With r2SCAN, we obtain for a substitutional Sb impurity at the Te site (Sb$_{Te}$) (site 1 of 7) in HgCd$_{6}$Te$_{7}$ in #1 (substituted fraction x = 1/14) a theoretical maximum gap around the Fermi energy of 0.734 eV and a theoretical E$_{gap}$ (HOMO-LUMO) of 0.000 eV.
With HSE06, we obtain for the (0001) surface of La2Se3 in R-3c (6.5 Å film) an E$_{surf}$ of 0.65 J/m^2.
Calculations on CuNi$_{3}$ in #44 with PBEsol yield a unit-cell edge length a of 2.455 Å, a length of lattice vector b of 8.078 Å, a c of 4.277 Å, a mass per unit volume of 9.384 g/cm^3, an average distance from each atom to its closest neighbor of 2.452 Å and a smallest interatomic separation of 2.451 Å.
With r2SCAN+SOC, we obtain for Ti$_{4}$GeC$_{2}$P in #187 a density of states within about 0.4 eV of the Fermi energy of 0.384 states/eV per atom.